Simulation summary

* monoclinic hafnium(IV) oxide, oxygen self-interstitial, net spin 1 μB at charge -1 and 0 μB at charge -2: DD-r2SCAN (remark: one charge is never the lowest (negative U); such barriers missed their lab check, and real ones can be far lower) ΔEb for electron capture, q = -1 (classical, from potential energy curves along the configuration coordinate) 0.49 eV, non-radiative electron-capture barrier by Marcus theory, starting from charge state -1 0.67 eV